1. monoclinic MgZn3Ge2O8 (#8): LDA (remark: doubtful: it includes the strain energy of another functional's geometry) energy of mixing ΔE_mix (reference states: Mg2GeO4 and Zn2GeO4, both in space group Cmc21) 2.234 meV atom⁻¹
2. orthorhombic barium strontium cadmium arsenide (BaSrCdAs2) (#36): PET-OMat-S (machine-learned potential) cell volume per atom 31 Å^3/atom